{"compound": "N₂H₄* + I* → NH₂NH* + HI* on the N-terminated ε-TaN(101̄1) surface", "method": "RPBE//rev-vdW-DF2", "activation barrier from the separately adsorbed reactants [eV]": 1.68}
{"compound": "the reaction TiCpCl3* + Si* → TiCpCl2* + SiCl* on Si-terminated TiSi(210) (axes b < c < a)", "method": "optB88-vdW//rev-vdW-DF2", "remark": "the same calculation in rev-vdW-DF2 missed its lab check; the saddle is only one stage's, and another may be higher; DFT didn't follow the whole path", "activation barrier from the separately adsorbed reactants [eV]": 0.63}